Simulation summary

MACE-MPA-0 (machine-learned potential) gives HfTi2N3 (space group #139) a V/N of 10.4 Å³/atom.